First-principles data

We ran hybrid DFT (HSE06) on extra O atom at an interstitial site near the amorphous HfO2/amorphous InGaZn4O7 interface (distance to interface 2 = 1.0 Å, in a-InGaZn4O7, CN(O) = 2 at q = +2, CN(Hf) = 2 and CN(Zn) = 1 at q = -2) (remark: one site in one model; a metastable level; the glass itself may hold the carrier; includes a wider rearrangement of the stack; not converged with the cell's size; its depth differs with its charge; this method missed its lab check) and found that its vertical level above valence band of amorphous InGaZn4O7 (charge -1 to -2) is 3.10 eV, its relaxation energy after the vertical transition (charge -1 to -2) is 1.61 eV, its vertical level above valence band of amorphous InGaZn4O7 (charge -2 to -1) is 0.47 eV, its relaxation energy after the vertical transition (charge -2 to -1) is 1.02 eV and its mass-weighted displacement ΔQ between the charge states (-1/-2) is 4.7 amu^½ Å.

We ran DFT (r2SCAN) on an Rh atom dissolved interstitially in amorphous GeO2 (in the +3 charge state, mean over the most stable site of each cell) (remark: this method missed its lab check; a learned potential made the glass) and found that its distance from Rh to its nearest atom is 1.91 Å.